Calculated properties

reduced-density amorphous InGaZnO₄ (ρ = 5.53 g cm⁻³), In atom (bonded to 6 O at 2.10 to 2.35 Å), defect-free, quenched sample 1 by r²SCAN with semicore states (remark: such values missed their lab check, which had only other elements; a learned potential made the glass) -> quadrupole coupling C_Q of ¹¹⁵In 257 MHz